First-principles data

•C≡Si_3 centre near the polar-face 4H-SiC/SiO2 interface, 0.8 Å into the 4H-SiC from interface 2, the C face, (000-1), of 4H-SiC against SiO2, total charge 0, reaction: C-H → bare C + H in a nearby bond by r²SCAN (remark: one path at one site in one model; only H's modes are counted; the same calculation in HSE06 missed its lab check) → zero-point correction to the forward barrier (with hydrogen) -0.135 eV, zero-point correction to the reverse barrier (with hydrogen) -0.133 eV, zero-point correction to the reverse barrier (with deuterium) -0.094 eV, zero-point correction to the reaction energy (with hydrogen) -0.003 eV, zero-point correction to the reaction energy (with deuterium) -0.002 eV
Si dangling bond back-bonded to two N and one O near the Si4O5N2/Si(001) interface, 1.9 Å into the amorphous Si4O5N2 from interface 1, total charge 0, reaction: Si-F + H2O → Si-OH + HF by r²SCAN (remark: one path at one site in one model; only H's modes are counted, with one too many at the saddle; not checked against measurements) → zero-point correction to the forward barrier (with hydrogen) -0.085 eV, zero-point correction to the forward barrier (with deuterium) -0.060 eV, zero-point correction to the reverse barrier (with hydrogen) -0.062 eV, zero-point correction to the reverse barrier (with deuterium) -0.044 eV, zero-point correction to the reaction energy (with hydrogen) -0.023 eV, zero-point correction to the reaction energy (with deuterium) -0.016 eV
reaction Mo((CH3)3CN)2(N(CH3)2)2* → Mo((CH3)3CN)2(CH3NCH2)(N(CH3)2)* + H* on Mo(110) precovered with 2.3 (CH3)3CN per nm², simulation cell of 1.75 nm² in the surface plane by rev-vdW-DF2 → zero-point correction to the forward barrier -0.16 eV
Si dangling bond with two Si and one O back bonds near the Si(001)/HfO2 interface, 0.6 Å into the Si from interface 2, the lower (001) face of Si against HfO2, total charge -1, reaction: Si-H → bare Si + H in a nearby bond by r²SCAN (remark: one path at one site in one model; a carrier stays in the bands, so the reacting atoms have another charge; only H's modes are counted; the same calculation in HSE06 missed its lab check) → zero-point correction to the forward barrier (with hydrogen) -0.055 eV, zero-point correction to the forward barrier (with deuterium) -0.039 eV, zero-point correction to the reverse barrier (with hydrogen) -0.049 eV, zero-point correction to the reverse barrier (with deuterium) -0.035 eV, zero-point correction to the reaction energy (with hydrogen) -0.006 eV, zero-point correction to the reaction energy (with deuterium) -0.004 eV
O vacancy near the interface of a SiO2 layer on the polar faces of Al0.25Ga0.75N, 1.1 Å into the amorphous SiO2 from interface 2, the N face, (000-1), of Al0.25Ga0.75N against SiO2, total charge +1, reaction: Si-H-Si → Si-Si + H on a nearby anion by r²SCAN (remark: one path at one site in one model; only H's modes are counted; not checked against measurements) → zero-point correction to the forward barrier (with hydrogen) -0.082 eV, zero-point correction to the forward barrier (with deuterium) -0.058 eV, zero-point correction to the reverse barrier (with hydrogen) -0.155 eV, zero-point correction to the reverse barrier (with deuterium) -0.109 eV, zero-point correction to the reaction energy (with hydrogen) 0.073 eV, zero-point correction to the reaction energy (with deuterium) 0.051 eV
non-defective Si-N bond near the interface of a nitrided SiO2 layer on Si(001), 1.5 Å into the amorphous SiO2 from interface 1, total charge 0, reaction: Si-N + NH3 → Si-NH2 + H-N by r²SCAN (remark: one path at one site in one model; the bonds that change differ from those named; only H's modes are counted, with one too many at the saddle; not checked against measurements) → zero-point correction to the forward barrier (with hydrogen) -0.008 eV, zero-point correction to the forward barrier (with deuterium) -0.005 eV, zero-point correction to the reverse barrier (with hydrogen) 0.060 eV, zero-point correction to the reverse barrier (with deuterium) 0.042 eV, zero-point correction to the reaction energy (with hydrogen) -0.067 eV, zero-point correction to the reaction energy (with deuterium) -0.048 eV
N DB with three Ga back bonds near the SiO2/GaN interfaces on the polar faces, 0.9 Å into the GaN from interface 2, the N face, (000-1), of GaN against SiO2, total charge 0, reaction: N-H + H′2 → N-H′ + HH′ by r²SCAN (remark: one path at one site in one model; only H's modes are counted; not checked against measurements) → zero-point correction to the forward barrier (with hydrogen) 0.022 eV, zero-point correction to the forward barrier (with deuterium) 0.016 eV, zero-point correction to the reverse barrier (with hydrogen) 0.020 eV, zero-point correction to the reverse barrier (with deuterium) 0.014 eV, zero-point correction to the reaction energy (with hydrogen) 0.002 eV, zero-point correction to the reaction energy (with deuterium) 0.001 eV
an O vacancy near the interface of amorphous SiO2 on monolayer MoS2, 3.2 Å into the amorphous SiO2 from interface 1, total charge 0, reaction: Si-Si + H2O → Si-OH + H-Si by r2SCAN+rVV10 (remark: one path at one site in one model; an end point may not be fully relaxed; may include a change elsewhere in the stack; the reactants have a lower arrangement; only H's modes are counted, with one too many at the saddle; not checked against measurements) → zero-point correction to the forward barrier (with hydrogen) -0.053 eV, zero-point correction to the forward barrier (with deuterium) -0.037 eV, zero-point correction to the reverse barrier (with hydrogen) 0.018 eV, zero-point correction to the reverse barrier (with deuterium) 0.013 eV, zero-point correction to the reaction energy (with hydrogen) -0.071 eV, zero-point correction to the reaction energy (with deuterium) -0.050 eV
reaction Ru(acac)2(CO)2* → Ru(acac)2(CO)* + CO* on Ru/Si-terminated CsCl-type RuSi(110), acac: acetylacetonate by rev-vdW-DF2 → zero-point correction to the forward barrier -0.01 eV
V_O near the m-HfO2(001)/a-SiO2 interface, 0.6 Å into the amorphous SiO2 from interface 1, total charge +2, reaction: H in the O vacancy + H on a nearby anion → the vacancy + H2 by r²SCAN (remark: one path at one site in one model; only H's modes are counted, with one too many at the saddle; not checked against measurements) → zero-point correction to the forward barrier (with hydrogen) -0.043 eV, zero-point correction to the forward barrier (with deuterium) -0.030 eV, zero-point correction to the reverse barrier (with hydrogen) 0.113 eV, zero-point correction to the reverse barrier (with deuterium) 0.080 eV, zero-point correction to the reaction energy (with hydrogen) -0.156 eV, zero-point correction to the reaction energy (with deuterium) -0.110 eV
near-interface oxygen vacancy in a-ZrO2/a-Al2O3, 0.9 Å into the amorphous Al2O3 from interface 1, total charge +2, reaction: H in the O vacancy + H on a nearby anion → the vacancy + H2 by r²SCAN (remark: one path at one site in one model; the products have a lower arrangement; only H's modes are counted; not checked against measurements) → zero-point correction to the forward barrier (with hydrogen) -0.152 eV, zero-point correction to the forward barrier (with deuterium) -0.108 eV, zero-point correction to the reverse barrier (with hydrogen) -0.023 eV, zero-point correction to the reverse barrier (with deuterium) -0.016 eV, zero-point correction to the reaction energy (with hydrogen) -0.129 eV, zero-point correction to the reaction energy (with deuterium) -0.091 eV
an In dangling bond (backed by two P and one O) near the interface of Al2O3 on In-terminated InP(001), 0.5 Å into the InP from interface 1, the upper cation-terminated (001) face of InP against Al2O3, total charge 0, reaction: In-H → bare In + H on a nearby anion by r²SCAN (remark: one path at one site in one model; only H's modes are counted; not checked against measurements) → zero-point correction to the forward barrier (with hydrogen) -0.046 eV, zero-point correction to the forward barrier (with deuterium) -0.032 eV, zero-point correction to the reverse barrier (with hydrogen) -0.171 eV, zero-point correction to the reverse barrier (with deuterium) -0.121 eV, zero-point correction to the reaction energy (with hydrogen) 0.125 eV, zero-point correction to the reaction energy (with deuterium) 0.088 eV